DFT results

formula	space group	method	bulk modulus [GPa]
TaPt₂	Cmcm	PBE	244